Computed values

N-substituted O site in an a-SiO₂ stack with Mo(110) electrodes on both sides and 1.8 more O per square nanometre (1.5 Å from the electrode's outer plane at interface 1, at a site bonded to 2 Mo + 1 Si, 8.9×10¹³ per cm²) was studied in DFT (r2SCAN) (remark: one site in one model; includes a wider rearrangement of the stack; not checked against measurements), where its defect formation energy for electrons exchanged with the electrode Fermi level, with respect to N₂ and O₂ molecules equals 1.93 eV.

interstitial H in a stack of monoclinic HfO₂(001) sandwiched between TaC(001) electrodes (1.9 Å from the electrode's outer plane at interface 1, 7.5×10¹³ per cm²) was studied in LAK (remark: one site in one model; not checked against measurements), where its formation energy with EF at the electrode Fermi level, relative to H₂ molecules equals -0.29 eV.

an O vacancy in a stack of amorphous SiO2 between Ru(0001) electrodes with 1.1 more O per nm² (8.0 Å from the electrode's outer plane at interface 2, in the amorphous SiO2, at a site bonded to 2 Si, 10.5×10¹³ per cm²) was studied in hybrid DFT (HSE06) (remark: one site in one model; run without spin; not checked against measurements), where its formation energy with EF at the electrode Fermi level, relative to O₂ molecules equals 5.63 eV, its O scavenging energy with the electrode interior taking up this site's O interstitially (negative = energy gain) equals 6.79 eV and its segregation energy of this site's O to the nearer interface (negative = segregation favored) equals 2.77 eV.

Within DFT-PBEsol, H interstitial in an W(110)-electroded amorphous Al₂O₃ stack (1.1 Å from the electrode's outer plane at interface 1, 8.8×10¹³ per cm²) (remark: one site in one model; not checked against measurements) is found to have a formation energy with EF at the electrode Fermi level, relative to H₂ molecules of -0.72 eV.